Calculated properties

vdW-DF-cx run on VRuIrGa (1 1 0) (space group F4̄3m), 4.2 Å thick film finished: work function = 4.64 eV
r2SCAN+D3(BJ)+SOC run on CaPdAuAg (1 0 0) (space group I4̄m2), 8.3 Å thick film finished: work function = 3.34 eV